Simulation summary

Compound; Case; Method; Remark; Defect-induced shift of the same atom's O K-edge onset [eV]; O K-edge XAS centroid shift vs. the same atom in the defect-free structure [eV]
amorphous InGaZnO4 of low density (5.24 g/cm³); "O atom (neighbours Zn at 1.95 Å (which has 4 O), Zn at 1.96 Å (3 O), Zn at 2.05 Å (3 O), In at 2.13 Å (5 O); 3.35 Å from the defect) at an O vacancy (charge 0; the missing O was bonded to 1 In and 2 Zn; nearest metals Zn at 1.6 Å, In at 1.8 Å, Zn at 2.1 Å, Zn at 3.8 Å and In at 4.0 Å)"; LAK with a full core hole on r2SCAN geometries; "such values missed their lab check; a learned potential made the glass"; -0.07; 0.36